Computed values

crystal  space group  functional  calculated lowest direct bandgap [eV]  bandgap calculated with spin–orbit coupling (SOC) [eV]  calculated spin-orbit-corrected direct band-gap energy [eV]
CaY2Te4  P2/m  HSE06  1.22  0.91  0.91